Computed values

r2SCAN gives orthorhombic Sc3Te (No. 63) a mass density of 4.59 g/cm^3, a formation energy with respect to competing phases of 20 meV per atom, a cohesive energy of the solid of 4.27 eV atom⁻¹ and a Fermi-level density of states of 0.73 per eV per atom. r2SCAN+rVV10 gives the (21-31) surface of hexagonal ZrTi2 (No. 191) a specific surface energy of 2.3 J/m². r2SCAN+U predicts that Fe2(SO4)3 (P21/c) has a formation enthalpy of -1.6 eV atom⁻¹. Experiment gives it a formation enthalpy of -2585.2 kJ/mol, or -1.5761 eV/atom (monoclinic, 298.15 K, acid solution calorimetry). r2SCAN+rVV10 predicts that tetragonal AgCuHgSnSe4 (No. 82) has a volume per atom of 26 Å3/atom. r2SCAN gives monoclinic Li4Sr3Ge2N6 (No. 12) a G of 59 GPa and an E-modulus of 146 GPa. r2SCAN gives a neutral platinum monovacancy in orthorhombic PtSnTe (No. 29) (under platinum-rich conditions) an E_form of 3.0 eV. r2SCAN+rVV10 predicts that the (001) surface of orthorhombic BaIn2Te2S2 (No. 66) has a specific surface energy of 0.4 J/m². r2SCAN gives hexagonal Fe3Ir (No. 194) a net magnetization of 0.0 μ_B/atom. r2SCAN+U gives monoclinic Cu32Cd15CrO64 (No. 5) a calculated electronic band gap of 0.0 eV. r2SCAN gives the (001) surface of orthorhombic Pd4Au (No. 71) a vacuum work function of 5.2 eV. r2SCAN gives rhombohedral Ca4PtO6 (No. 167) an ion-clamped dielectric constant (r²SCAN) of 4.33. HSE06 gives orthorhombic SrO2 (No. 71) a calculated minimum direct band gap of 4.42 eV, a mass density of 4.35 g/cm^3 and a formation energy with respect to competing phases of 10 meV per atom. Experimentally, SrO2 (tetragonal, I4/mmm) has a density of 4.71 g/cm³ (X-ray density).